DFT results

CaCu3Ga2Ru2O12 [Pn-3]
functional: r2SCAN shifted to the HSE06 gap
absorption coefficient at 589 nm from direct transitions: 19 per μm
ideal PCE at 0.5 μm absorber thickness (direct transitions only): 26.0 %